| formula | space group | theory | remark | mixing energy relative to TiSi and TaSi in the Cmmm structure [meV atom⁻¹] |
|---|---|---|---|---|
| Ta3TiSi4 | Fmmm | PW91 | doubtful: the cell and its end members may not have kept one structure | -7.116 |